Calculations on Ba4GeBr4 (P-43m, #215) with PBE0 yield a computed E_g (direct) of 1.184 eV.
Calculations on ordered Hf0.5Zr0.5Sn0.5Si0.5O4 (Pmmm, #47) (on the lattice of HfSnGeSiO8) with PBE+U yield a computed E_g (direct) of 1.777 eV.